First-principles data

Crystal & Space group & Case & Method & Root-mean-square displacement of Pt along one axis at 0 K by HSE06 [Å] & Root-mean-square displacement of Pt along one axis at 298 K by HSE06 [Å] \\
\hline
PtSiP & P21/c & element: Pt & harmonic phonons in HSE06 (as a correction to r2SCAN's) & 0.0261 & 0.052 \\